First-principles data

According to PBE0-D3(BJ)//ωB97X-D3(BJ), gaseous Cr(CO)5(OH2) (name: aquapentacarbonylchromium) (remark: not checked against measurements; the double hybrid and the other functionals disagree) has a vertical ionization energy of 7.66 eV, an adiabatic ionization energy of 7.29 eV and a vertical electron affinity of 0.91 eV.
At the CCSD(T)//ωB97X-D3(BJ) level, gaseous SeCl(NEt2) (name: chloro(diethylamido)selenium) (remark: not checked against measurements) shows a vertical ionization energy of 8.58 eV, an adiabatic electron affinity (the anion is in loosely held pieces) of 1.75 eV and an anion vertical detachment energy (the anion is in loosely held pieces) of 4.25 eV.